When a neutral Mn interstitial in potassium manganese chloride [No. 11] (30-atom host supercell) is calculated with LDA+U (remark: not the ground state), the total spin moment ms of the cell is 33 μ_B and the maximum local spin moment is 4.718 μ_B.